{"compound": "SrLaCuO4", "space_group": "Cmmm", "system": "-2.4% biaxial strain in the (001) plane", "method": "DFT-PBEsol", "density of states within about 0.4 eV of the Fermi level [states/eV per atom]": 0.239, "energy relative to the unstrained cell [meV/atom]": 12.20}
{"compound": "Ge2Sn", "space_group": "P3m1", "system": "-2.25% biaxial strain in the (0001) plane", "method": "DFT-PBE", "density of states within about 0.4 eV of the Fermi level [states/eV per atom]": 0.164, "mean in-plane stress, positive in tension [GPa]": -2.637}
{"compound": "monoclinic Sn3Sb2Te6", "space_group": "C2/m", "system": "+0.5% biaxial strain in the (010) plane", "method": "DFT-PBEsol", "density of states within about 0.4 eV of the Fermi level [states/eV per atom]": 0.346, "energy relative to the unstrained cell [meV/atom]": 0.459, "mean in-plane stress, positive in tension [GPa]": 0.522}
{"compound": "trigonal Si2CGe", "space_group": "P3m1", "system": "+2.25% uniaxial strain along [1-100], other dimensions held", "method": "GFN1-xTB (tight binding)", "density of states within about 0.4 eV of the Fermi level [states/eV per atom]": 0.177}
{"compound": "orthorhombic Ba2LaCu3O7 (La-123)", "space_group": "Pmmm", "system": "-1% biaxial strain in the (001) plane", "method": "DFT-r2SCAN", "density of states within about 0.4 eV of the Fermi level [states/eV per atom]": 0.316, "mean in-plane stress, positive in tension [GPa]": -2.896}
{"compound": "hexagonal Ti3AlC2 (titanium aluminum carbide 312)", "space_group": "P63/mmc", "system": "+3% uniaxial strain along [0001]", "method": "DFT-PBE", "density of states within about 0.4 eV of the Fermi level [states/eV per atom]": 0.353, "energy relative to the unstrained cell [meV/atom]": 8.727, "uniaxial stress, positive in tension [GPa]": 7.699}
{"compound": "orthorhombic FeBi", "space_group": "Cmcm", "method": "rev-vdW-DF2", "remark": "not the ground state", "density of states within about 0.4 eV of the Fermi level [states/eV per atom]": 1.223, "largest spin moment on one atom [μB]": 2.130}
{"compound": "orthorhombic ordered Sn0.5Si0.25Ge0.25Te2", "space_group": "Pmmm", "method": "TPSS", "density of states within about 0.4 eV of the Fermi level [states/eV per atom]": 0.725}